GeLiZn in P-6m2, r²SCAN geometry / r2SCAN + SOC / Sharvin conductance per unit area through the (0001) plane 0.202 ×10¹⁵ S/m² / Sharvin conductance per unit area through the (10-10) plane 0.344 ×10¹⁵ S/m² / Sharvin conductance per unit area through the (11-20) plane 0.337 ×10¹⁵ S/m² / Sharvin conductance per unit area through the (10-11) plane 0.327 ×10¹⁵ S/m²
Cd2PdSr in Cmcm, r2SCAN-relaxed structure, a < c < b / LAK / Sharvin conductance per unit area through the (001) plane 0.574 ×10¹⁵ S/m² / Sharvin conductance per unit area through the (100) plane 0.487 ×10¹⁵ S/m² / Sharvin conductance per unit area through the (010) plane 0.325 ×10¹⁵ S/m² / Sharvin conductance per unit area through the (110) plane 0.488 ×10¹⁵ S/m² / Sharvin conductance per unit area through the (101) plane 0.528 ×10¹⁵ S/m² / Sharvin conductance per unit area through the (011) plane 0.513 ×10¹⁵ S/m²
La2Ni2In in Pbam, r2SCAN structure, axes c < a < b / LAK / Sharvin conductance per unit area through the (111) plane 0.399 ×10¹⁵ S/m²
hexagonal B2Re in P6_3/mmc / HSE06 (remark: not checked against measurements) / Sharvin conductance per unit area through the (0001) plane 0.845 ×10¹⁵ S/m² / Sharvin conductance per unit area through the (10-10) plane 0.434 ×10¹⁵ S/m² / Sharvin conductance per unit area through the (11-20) plane 0.425 ×10¹⁵ S/m² / Sharvin conductance per unit area through the (10-11) plane 0.550 ×10¹⁵ S/m² / ballistic conductance per area, mean over all planes 0.644 ×10¹⁵ S/m²
Nb3S6Sn in P6_3/mcm, r²SCAN geometry / HSE06 / Sharvin conductance per unit area through the (0001) plane 0.0425 ×10¹⁵ S/m² / Sharvin conductance per unit area through the (10-10) plane 0.249 ×10¹⁵ S/m² / Sharvin conductance per unit area through the (11-20) plane 0.249 ×10¹⁵ S/m² / Sharvin conductance per unit area through the (10-11) plane 0.235 ×10¹⁵ S/m²
Al4La in I4/mmm, r²SCAN geometry / LAK / Sharvin conductance per unit area through the (001) plane 0.629 ×10¹⁵ S/m² / Sharvin conductance per unit area through the (100) plane 0.515 ×10¹⁵ S/m² / Sharvin conductance per unit area through the (110) plane 0.519 ×10¹⁵ S/m² / Sharvin conductance per unit area through the (101) plane 0.522 ×10¹⁵ S/m² / Sharvin conductance per unit area through the (111) plane 0.525 ×10¹⁵ S/m²
LuNiGe3 in Cmmm, r2SCAN structure, axes c < a < b / r2SCAN / Sharvin conductance per unit area through the (111) plane 0.411 ×10¹⁵ S/m²
Cu2Sb2Sr in P4/nmm, r²SCAN geometry / HSE06 / Sharvin conductance per unit area through the (001) plane 0.173 ×10¹⁵ S/m² / Sharvin conductance per unit area through the (100) plane 0.488 ×10¹⁵ S/m² / Sharvin conductance per unit area through the (110) plane 0.428 ×10¹⁵ S/m² / Sharvin conductance per unit area through the (101) plane 0.458 ×10¹⁵ S/m² / Sharvin conductance per unit area through the (111) plane 0.416 ×10¹⁵ S/m²
CsCl-type HgLi, r²SCAN geometry / HSE06 / Sharvin conductance per unit area through the (001) plane 0.773 ×10¹⁵ S/m² / Sharvin conductance per unit area through the (110) plane 0.819 ×10¹⁵ S/m² / Sharvin conductance per unit area through the (111) plane 0.867 ×10¹⁵ S/m²
V2B3 in Cmcm / r2SCAN + SOC (remark: not checked against measurements) / Sharvin conductance per unit area through the (111) plane 0.766 ×10¹⁵ S/m² / ballistic conductance per area, mean over all planes 0.741 ×10¹⁵ S/m²
GeSc in Cmcm / TASK (remark: not checked against measurements) / Sharvin conductance per unit area through the (001) plane 0.773 ×10¹⁵ S/m² / Sharvin conductance per unit area through the (100) plane 0.236 ×10¹⁵ S/m² / Sharvin conductance per unit area through the (010) plane 0.310 ×10¹⁵ S/m² / Sharvin conductance per unit area through the (110) plane 0.257 ×10¹⁵ S/m² / Sharvin conductance per unit area through the (101) plane 0.574 ×10¹⁵ S/m² / Sharvin conductance per unit area through the (011) plane 0.726 ×10¹⁵ S/m²
BiCu in Pmma, structure optimized with r2SCAN, axes chosen so that c > a > b / HSE06 (remark: without dispersion, so weakly bound layers or chains may lie too far apart) / Sharvin conductance per unit area through the (001) plane 0.123 ×10¹⁵ S/m² / Sharvin conductance per unit area through the (100) plane 0.528 ×10¹⁵ S/m² / Sharvin conductance per unit area through the (010) plane 0.434 ×10¹⁵ S/m² / Sharvin conductance per unit area through the (110) plane 0.470 ×10¹⁵ S/m² / Sharvin conductance per unit area through the (101) plane 0.459 ×10¹⁵ S/m² / Sharvin conductance per unit area through the (011) plane 0.398 ×10¹⁵ S/m²
h-ZrRuP in P-62m, r2SCAN structure / PBEsol / Sharvin conductance per unit area through the (0001) plane 0.752 ×10¹⁵ S/m² / Sharvin conductance per unit area through the (10-10) plane 0.283 ×10¹⁵ S/m² / Sharvin conductance per unit area through the (11-20) plane 0.283 ×10¹⁵ S/m² / Sharvin conductance per unit area through the (10-11) plane 0.654 ×10¹⁵ S/m²
PPt5Sn in P4/mmm, r²SCAN geometry / r2SCAN + SOC (remark: the lattice has imaginary phonons at 295 K in one or more functionals) / Sharvin conductance per unit area through the (001) plane 0.491 ×10¹⁵ S/m² / Sharvin conductance per unit area through the (100) plane 0.367 ×10¹⁵ S/m² / Sharvin conductance per unit area through the (110) plane 0.402 ×10¹⁵ S/m² / Sharvin conductance per unit area through the (101) plane 0.422 ×10¹⁵ S/m² / Sharvin conductance per unit area through the (111) plane 0.418 ×10¹⁵ S/m²
C15 ZrMo2 in Fd-3m, r2SCAN structure / r2SCAN + SOC / Sharvin conductance per unit area through the (001) plane 0.620 ×10¹⁵ S/m² / Sharvin conductance per unit area through the (110) plane 0.626 ×10¹⁵ S/m² / Sharvin conductance per unit area through the (111) plane 0.610 ×10¹⁵ S/m²
IrLi in P-6m2 / PBEsol (remark: not checked against measurements) / Sharvin conductance per unit area through the (0001) plane 0.0750 ×10¹⁵ S/m² / Sharvin conductance per unit area through the (10-10) plane 1.17 ×10¹⁵ S/m² / Sharvin conductance per unit area through the (11-20) plane 1.23 ×10¹⁵ S/m² / Sharvin conductance per unit area through the (10-11) plane 1.04 ×10¹⁵ S/m² / ballistic conductance per area, mean over all planes 0.947 ×10¹⁵ S/m²